PBEsol gives Hf3 Si2 in P4/mbm (-2% biaxial strain parallel to (110)) a volume of 17.1 Å³/atom.
r²SCAN gives Al1 P1 S2 Se2 in C2 a static dielectric constant of 7.5.
PBEsol gives Cu1 In1 Mg1 S4 Zn1 in I-4 (sheared by +2.25% between the [001] and [110] axes) a lowest optical phonon at the zone centre (negative if imaginary) of 82.94 cm⁻¹.
PBEsol gives Ce1 Pd2 Sb2 Zr1 in C2/m (uniaxially strained by -3% along [11-20]) a highest zone-centre vibration of the computed cell of 216.3 cm⁻¹, a largest spin moment on one atom of 0.687 μB, an energy relative to the unstrained cell of 7.501 meV/atom and a uniaxial stress, positive in tension of -3.684 GPa.
HSE06 predicts that As2 Ga2 In1 N1 in Imm2 has a shear modulus (Hill average) of 47.19 GPa, a Young's modulus (Hill average) of 120.1 GPa, a Poisson's ratio (Hill average) of 0.273, a Vickers hardness (empirical estimate) of 7.125 GPa, a longitudinal speed of sound in a polycrystal of 5.114 km/s and a transverse speed of sound in a polycrystal of 2.858 km/s.
evGW0@r2SCAN predicts that ScZn3InO6 in R3m (at 4 GPa) has a calculated smallest direct gap of 3.398 eV.
PBEsol predicts that Al1 La2 Rh2 Si1 in P4mm (in the unit cell of La2Co2AlSi) has a density of states within about 0.2 eV of the Fermi level of 0.442 states/eV per atom.
r²SCAN gives Au1 Ga1 Zr1 in F-43m an elastic constant C44 of 69.56 GPa, a Poisson's ratio (Hill average) of 0.315, a longitudinal speed of sound in a polycrystal of 4.568 km/s, a transverse speed of sound in a polycrystal of 2.373 km/s and an elastic Debye temperature of 289.0 K.
r²SCAN gives Cu4 P3 Rb1 in R-3m a density of 5.023 g/cm³, a mean distance to the nearest neighbour of 2.413 Å, a lattice constant a of 3.841 Å, a lattice constant c of 33.57 Å and a mean distance from the Rb site to its 6 nearest neighbours of 3.378 Å.
r²SCAN predicts that As1 Cu2 P1 Pt2 S4 in Cm (external pressure of 4 GPa) (remark: doubtful: the gap is so narrow that the bands may be crossed or inverted) has a calculated smallest direct gap of 0.721 eV.
r²SCAN predicts that MnCoNi4 in Pmmm has a density of states within about 0.4 eV of the Fermi level of 0.869 states/eV per atom, a spin polarisation near the Fermi level of -61.01 % and a largest spin moment on one atom of 3.610 μB.
PBEsol predicts that Fe2Co in P-3m1 has a density of states within about 0.2 eV of the Fermi level of 0.459 states/eV per atom, a spin polarisation near the Fermi level of -9.60 % and a largest spin moment on one atom of 2.694 μB.